{"compound": "ZnHfSi2O7", "space_group": "C2", "method": "DFT-PBE", "remark": "doubtful", "hole conductivity effective mass (directional harmonic mean) [m₀]": 2.232}